Simulation summary

With rev-vdW-DF2, we obtain for NH$_2$/Pd(111), clean surface (molecular adsorbate, areal density 0.95 nm⁻²) a shortest bond length between an N atom of the adsorbate and an Pd atom of the surface of 2.05 Å.